When cubic IrPtSi in F-43m is calculated with DFT-r2SCAN, the net magnetic moment μ is 0.00 μ_B/atom.